4H-silicon carbide, complex of phosphorus replacing silicon and the carbon self-interstitial, 4H polytype, charge +1, spin 1, on the hexagonal site of Si, about Cs symmetry, nucleus: C with 4 Si at 1.84 to 1.90 Å, 3.67 Å from the atom with the most spin, mean of 2 alike by PBEsol on HSE06 geometries → isotropic ¹³C hyperfine coupling constant 13.6 MHz, ¹³C anisotropic hyperfine parameter b (A∥ = a + 2b) 1.76 MHz, spin-up minus spin-down electron count in the atom's Voronoi cell 0.036 electrons
diamond (carbon), interstitial hydrogen, charge 0, spin 1/2, about D3d symmetry, nucleus: C with 4 C at 1.52 to 1.55 Å, 2.29 Å from the atom with the most spin, mean of 6 alike by PBEsol on HSE06 geometries → isotropic ¹³C hyperfine coupling constant 18.7 MHz, ¹³C anisotropic hyperfine parameter b (A∥ = a + 2b) 1.63 MHz, spin-up minus spin-down electron count in the atom's Voronoi cell 0.016 electrons